First-principles data

crystal  symmetry  system  method  remark  isotropic ²⁹Si hyperfine parameter A_iso [MHz]  b(²⁹Si) (A∥ = a + 2b) [MHz]
4H-SiC  -  interstitial Ru, 4H polytype, charge +1, spin 1/2, about Cs symmetry, nucleus: Si with 4 C at 1.84 to 1.88 Å, 4.01 Å from the atom with the most spin  hybrid DFT (HSE06)  the isotropic part lacks core polarization  -68.2  -5.92
diamond cubic Si  Fd-3m  In on Si's site next to interstitial Ni, charge 0, spin 1/2, about Cs symmetry, nucleus: Si with 4 Si at 2.36 Å, 5.89 Å from the atom with the most spin, mean of 2 alike  PBEsol on HSE06 geometries  the isotropic part lacks core polarization  -14.8  -2.82